Calculated properties

Task: estimate the DFT-r2SCAN result for Sr₂Bi₂O₅ (Ima2).
Answer: n (E ∥ a) 2.235, n (E ∥ b) 2.201 and n (E ∥ c) 2.172

Q: What does DFT-r2SCAN give for HfSnO₄ (Cmmm) (300 K)?
A: The upper cut-off frequency enclosing 50% of the integrated spectral thermal conductivity κ(ω) is 87 cm^-1 and the upper cut-off frequency enclosing 90% of the integrated spectral thermal conductivity κ(ω) is 226 cm^-1.

Task: estimate the r2SCAN+U result for Zn₃CoAl₈O₁₆ (P4̄m2).
Answer: energy above hull (E_hull) 0.0 meV atom⁻¹ and mass density 4.57 g/cc

Q: What does DFT-r2SCAN give for ZrRhP (Pnma)?
A: The vibrational free energy at 50 K is 40 meV atom⁻¹, the vibrational free energy at 100 K is 38 meV atom⁻¹, the vibrational free energy at 200 K is 25 meV atom⁻¹, the vibrational free energy at 298 K is 1 meV atom⁻¹, the vibrational free energy at 600 K is -113 meV atom⁻¹ and the vibrational free energy at 1000 K is -322 meV atom⁻¹.

Task: estimate the DFT-r2SCAN result for NaGeSbO₅ (C2/c) (300 K).
Answer: lattice thermal conductivity along the a axis 3.6 W/(m K), lattice thermal conductivity along the b axis 2.9 W/(m K) and lattice thermal conductivity along the c axis 4.6 W/(m K)

Task: estimate the DFT-r2SCAN result for CuTiF6 (P-1).
Answer: nearest-neighbour bond length d(Ti–F) 1.83 Å and nearest-neighbour bond length d(Cu–F) 1.92 Å

Task: estimate the DFT-r2SCAN result for HfSi2O6 (C2/c).
Answer: rms atomic displacement of hafnium per Cartesian direction at 298 K 0.063 Å, rms atomic displacement of silicon per Cartesian direction at 298 K 0.068 Å and rms atomic displacement of oxygen per Cartesian direction at 298 K 0.088 Å

Task: estimate the DFT-r2SCAN result for Hf2GaC (P63/mmc).
Answer: ħΩ_p 4.3 eV, rms electron speed at E_F 0.66 ×10⁶ m/s, ħω_ln 16 meV, ħω̄_2 28 meV, EPC constant λ × second moment of the phonon energy ⟨ω²⟩ 220 meV² and λ-weighted median phonon energy 16 meV